DFT results

Compound & Symmetry & Theory & Result \\
\hline
Zr2MnIr & P4/mmm & r²SCAN & theoretical band gap with spin-orbit coupling 0.00 eV \\
La2Pd3AlSi4 & P-4m2 & r²SCAN & nearest neighbours (Pd–Si) 2.44 Å; nearest neighbours (Al–Si) 2.57 Å; nearest neighbours (La–Si) 3.22 Å \\
ZrPd4Sb & Cmmm & r²SCAN & plasma frequency 4.45 eV; rms Fermi velocity 5.83 ×10⁵ m/s; resistivity times mean free path 15.5 ×10⁻¹⁶ Ω m²; lowest plasma frequency 3.95 eV; highest plasma frequency 4.83 eV; resistivity times mean free path along best axis 13.5 ×10⁻¹⁶ Ω m² \\
Na8Sb2S & C2/m & r²SCAN+rVV10 shifted to the HSE06 gap & refractive index at long wavelengths 2.58; electronic permittivity 6.68; refractive index at 589 nm 3.06; birefringence at long wavelengths 0.108; birefringence at 589 nm 0.266; onset of direct absorption at 1 per μm 1.34 eV \\